| crystal | symmetry | case | functional | remark | ¹⁸¹Ta anisotropic hyperfine parameter b (A∥ = a + 2b) [MHz] |
|---|---|---|---|---|---|
| HfZrO₄ | Pc, monoclinic | defect pair of Sr incorporated on the Hf sublattice and Ta incorporated on the Hf sublattice, polar orthorhombic phase, Hf and Zr in alternate (001) planes, charge -2, spin 1/2, about C1 symmetry, nucleus: Ta with 7 O at 2.02 to 2.33 Å, part of the defect and with the most spin | HSE06 hybrid DFT | transition-metal guests' couplings missed their lab check; the orbital term is left out, and may be large; the isotropic part lacks core polarization; in a test radical the isotropic part was over 25% off the all-electron value | -75.3 |
| m-HfO₂ | - | defect pair of La incorporated on the Hf sublattice and Ta incorporated on the Hf sublattice, charge -1, spin 1/2, about C1 symmetry, nucleus: Ta with 7 O at 1.98 to 2.25 Å, part of the defect and with the most spin | PBEsol on HSE06 geometries | transition-metal guests' couplings missed their lab check; the orbital term is left out, and may be large; the isotropic part lacks core polarization | -61.2 |